Computed values

P4/mmm BaNb4O6(001) on P21/m Ir4Si5(001) was studied in r²SCAN+rVV10, where its W_sep equals 1.76 J/m^2, its shortest interatomic distance across the interface equals 1.70 angstrom and its work function of BaNb4O6 minus that of Ir4Si5 equals -1.12 eV.

Within r²SCAN+rVV10, rhombohedral Sr3P2O8(0001) on a β-BeO2H2(011) substrate is found to have a W_sep of 0.508 J/m^2, a shortest interatomic distance across the interface of 1.34 angstrom and a dipole potential step across the interface of -0.693 eV.

rhombohedral IrF3(10-11) on a cubic Ca3BiN(100) substrate was studied in r²SCAN+rVV10, where its W_sep equals 3.50 J/m^2, its shortest interatomic distance across the interface equals 2.24 angstrom and its dipole potential step across the interface equals 3.49 eV.

Within r²SCAN+rVV10, PbFCl-type LaSF(001) on a cubic BaO(100) substrate is found to have a W_sep of 0.534 J/m^2, a shortest interatomic distance across the interface of 3.26 angstrom and a dipole potential step across the interface of 1.41 eV.

Within r²SCAN+rVV10, Fd-3m Si(111) on Pn-3m Cu2O(111) is found to have a W_sep of 2.46 J/m^2, a shortest interatomic distance across the interface of 1.66 angstrom and a dipole potential step across the interface of 0.214 eV.

Within r²SCAN+rVV10, bilayer VTe2 (remark: this method failed a lab check: work of separation) is found to have a work of separation W_sep of 0.359 J/m^2.

monoclinic Al2O3(100) on an orthorhombic KCuO2(010) substrate was studied in r²SCAN+rVV10, where its W_sep equals 0.351 J/m^2, its shortest interatomic distance across the interface equals 2.85 angstrom and its dipole potential step across the interface equals 0.651 eV.

Within r²SCAN+rVV10, Fm-3m Pd(111) on P-3m1 SrMg2As2(0001), fit 2 (remark: this method failed a lab check: work of separation) is found to have a W_sep of 2.18 J/m^2.

Within r²SCAN+rVV10, trigonal Cs2PtC2(10-10) on a tetragonal CuInS2(103) substrate is found to have a W_sep of 0.548 J/m^2, a shortest interatomic distance across the interface of 3.43 angstrom and a dipole potential step across the interface of -3.94 eV.

Within r²SCAN+rVV10, bct In(101) on an orthorhombic ZrTe5(010) substrate is found to have a W_sep of 0.373 J/m^2, a shortest interatomic distance across the interface of 2.85 angstrom and a work function of In minus that of ZrTe5 of -0.591 eV.

orthorhombic OsP2(101) on a NaCl-type LiI(100) substrate was studied in r²SCAN+rVV10, where its W_sep equals 0.513 J/m^2, its shortest interatomic distance across the interface equals 2.65 angstrom and its dipole potential step across the interface equals 1.20 eV.

Fm-3m Al(111) on I4/mcm Mo5Si3(101), fit 3 was studied in r²SCAN+rVV10, where its W_sep equals 3.31 J/m^2, its shortest interatomic distance across the interface equals 2.54 angstrom and its work function of Al minus that of Mo5Si3 equals -0.473 eV.

Within r²SCAN+rVV10, cubic ZnSe(110) on a cubic K2O(111) substrate is found to have a W_sep of 0.223 J/m^2, a shortest interatomic distance across the interface of 3.32 angstrom and a dipole potential step across the interface of 1.33 eV.

Within r²SCAN+rVV10, tetragonal CdZnTe2(001) [zincblende (100)] on an orthorhombic As2O5(100) substrate is found to have a W_sep of 1.49 J/m^2, a shortest interatomic distance across the interface of 1.96 angstrom and a dipole potential step across the interface of -1.21 eV.

Within r²SCAN+rVV10, tetragonal SrMoO4(001) on a rhombohedral LiCoO2(10-14) substrate is found to have a W_sep of 0.890 J/m^2, a shortest interatomic distance across the interface of 1.95 angstrom and a dipole potential step across the interface of -0.153 eV.

Within r²SCAN+rVV10, hexagonal YB2(10-11) on a cubic PbSe(100) substrate (remark: this method failed a lab check: work of separation) is found to have a W_sep of 1.45 J/m^2.

face-centered cubic Al(110) on a B2 LiTl(110) substrate was studied in r²SCAN+rVV10, where its W_sep equals 1.41 J/m^2, its shortest interatomic distance across the interface equals 2.81 angstrom and its work function of Al minus that of LiTl equals 0.646 eV.

Within r²SCAN+rVV10, hexagonal C(0001) on a hexagonal Sr(0001) substrate is found to have a W_sep of 0.988 J/m^2, a shortest interatomic distance across the interface of 2.91 angstrom and a work function of C minus that of Sr of 1.52 eV.

orthorhombic Ca2SnO4(010) on a tetragonal CuInSe2(101) substrate was studied in r²SCAN+rVV10, where its W_sep equals 0.838 J/m^2, its shortest interatomic distance across the interface equals 1.89 angstrom and its dipole potential step across the interface equals -2.13 eV.

cubic TaC(100) on a zinc-blende AgI(100) substrate, lattice match 2 was studied in r²SCAN+rVV10 (remark: this method failed a lab check: work of separation), where its W_sep equals 0.721 J/m^2.

orthorhombic NdRhO3(001) on a cubic Si(100) substrate, lattice match 2 was studied in r²SCAN+rVV10, where its W_sep equals 2.97 J/m^2, its shortest interatomic distance across the interface equals 1.67 angstrom and its dipole potential step across the interface equals -0.396 eV.

cubic VN(100) on an orthorhombic BiInO3(110) substrate was studied in r²SCAN+rVV10 (remark: this method failed a lab check: work of separation), where its W_sep equals 0.780 J/m^2.

Within r²SCAN+rVV10, cubic BaSnO3(100) on a B1 LiF(100) substrate is found to have a W_sep of 1.22 J/m^2, a shortest interatomic distance across the interface of 2.15 angstrom and a dipole potential step across the interface of 0.298 eV.

cubic LaZn(100) on an orthorhombic GeAsSe(001) substrate was studied in r²SCAN+rVV10 (remark: this method failed a lab check: work of separation), where its W_sep equals 2.24 J/m^2.